Calculated properties

r2SCAN run on EuGaMg (Pnma, #62) finished: site magnetic moment (max.) = 6.86 Bohr magnetons, magnetic polarization J = 0.00 T, absolute value of the spin polarization at E_F = 0.0 %, FM stabilisation energy against the most favourable competing order = -17 meV per magnetic atom
r2SCAN run on As₂CuFeK (I-4m2, #119) finished: site magnetic moment (max.) = 2.86 Bohr magnetons, magnetic polarization J = 0.00 T, absolute value of the spin polarization at E_F = 0.0 %, FM stabilisation energy against the most favourable competing order = -217.7 meV per magnetic atom